DFT results

With r²SCAN, we obtain for monoclinic AlBiO3 (P2_1/c, #14) an elastic tensor component C44 of 44.8 GPa, an elastic tensor component C55 of 9.9 GPa, an elastic tensor component C66 of 43.1 GPa, an elastic tensor component C15 of 11.3 GPa, an elastic tensor component C25 of 7.9 GPa and an elastic tensor component C35 of 13.4 GPa.

With r²SCAN, we obtain for monoclinic InSrLiO3 (P2_1/m, #11) a density-of-states mass of conduction electrons of 0.37 mₑ, a conduction band effective density of states N_c at room temperature of 5.7e+18 per cm³, an energy separation to the next conduction band of 1.92 eV, a m_h* of 6.7 mₑ, a density of states effective mass of holes of 15 mₑ and a VB effective density of states at room temperature of 1.5e+21 per cm³.

With r²SCAN, we obtain for orthorhombic Ru2Ge (Pnma, #62) a Drude plasma frequency of 3.43 eV, an rms Fermi velocity ⟨v_F²⟩^(1/2) of 2.79 ×10⁵ m/s, a bulk resistivity × electron mean free path of 13.0 ×10⁻¹⁶ Ω m², a minimum plasma frequency of 2.66 eV, a maximum plasma energy ħω_p of 4.35 eV and a product of bulk resistivity and mean free path (ρ_0λ) along the optimal axis of 8.67 ×10⁻¹⁶ Ω m².

Calculations on monoclinic YNaP4O12 (P2_1/c, #14) with r2SCAN+SOC yield a r2SCAN-calculated gap including spin-orbit effects of 6.54 eV.

With r²SCAN, we obtain for orthorhombic MoW2Ta3 (Cmmm, #65) an average Bader charge of Ta of 0.65 e, an average Bader charge of W of -0.74 e and an average Bader charge of Mo of -0.48 e.

Calculations on orthorhombic PtTl2BrCl3 (Amm2, #38) with r2SCAN+rVV10 shifted to the HSE06 gap yield a calculated optical absorption onset relative to E_g of 2.20 eV, a direct optical absorption onset E_onset at 10 μm⁻¹ of 5.05 eV, a direct absorption coefficient at 589 nm of 0.00 per μm and a η_max of an ideal 0.5 μm thick solar cell (direct transitions only) of 0.5 %.

With r²SCAN, we obtain for hexagonal TaInSe2 (P-6m2, #187) an interband ε_2 at 0.5 eV of 33, an interband ε_2 at 0.75 eV of 24, an interband ε_2 at 1 eV of 20, an interband ε_2 at 1.25 eV of 13, an interband ε_2 at 1.5 eV of 15 and an interband ε_2 at 2 eV of 7.2.

Calculations on cubic U2La2O7 (Fd-3m, #227) with r2SCAN+U yield a U magnetic moment of 1.64 Bohr magnetons.

With r2SCAN+rVV10, we obtain for RaPo (Fm-3m) an E_f of -1.75 eV per atom.

Calculations on Li4MnTaO6 (C2) with r2SCAN+U yield a V/N of 9.2 Å³ per atom.

Calculations on K3ErSi2O7 (P63/mcm) with r²SCAN yield a minimum silicon–oxygen bond distance d_min of 1.62 Å, a minimum erbium–oxygen bond distance d_min of 2.22 Å and a minimum potassium–oxygen bond distance d_min of 2.74 Å.

With r²SCAN, we obtain for AuIn5 (C2/m) an interband ε_2 at 0.5 eV of 119, an interband ε_2 at 0.75 eV of 91, an interband ε_2 at 1 eV of 63, an interband ε_2 at 1.25 eV of 50, an interband ε_2 at 1.5 eV of 43 and an interband ε_2 at 2 eV of 20.